Computed values

## Bi2Hg3O6 (R-3c), element: O
BSE on r2SCAN results
BSE depth of the lowest-energy O K-edge XAS peak below the CBM: 1.5 eV
linear dichroism in O K-edge XAS: 1.32 Mb

## CuTaCOF6 (P213), element: O
BSE on r2SCAN results
BSE depth of the lowest-energy O K-edge XAS peak below the CBM: 5.9 eV
linear dichroism in O K-edge XAS: 0.00 Mb

## Ca₂Hf₂OF₁₂ (Cm, #8), element: O
BSE on r2SCAN results
BSE depth of the lowest-energy O K-edge XAS peak below the CBM: 8.7 eV
linear dichroism in O K-edge XAS: 23.20 Mb

## (NO₂)B₂F₇ (C2/c, #15), element: O
BSE on r2SCAN results
BSE depth of the lowest-energy O K-edge XAS peak below the CBM: 8.8 eV
linear dichroism in O K-edge XAS: 10.53 Mb

## Ga₃OCl₅ (P1̄, #2), element: O
BSE on r2SCAN results
BSE depth of the lowest-energy O K-edge XAS peak below the CBM: 1.0 eV
linear dichroism in O K-edge XAS: 5.17 Mb